| Crystal | Symmetry | Theory | Average Ti-site bond length (6 nearest neighbors) [Å] |
|---|---|---|---|
| TiSiO4 | P21/c, monoclinic | DFT (PBEsol) | 1.946 |